## H6MnNa3 [R-3]
r²SCAN results
largest spin moment on one atom: 1.679 μB

## MnSnSr [P4/nmm], constrained to the BaMnSn lattice
HISS results
largest spin moment on one atom: 4.681 μB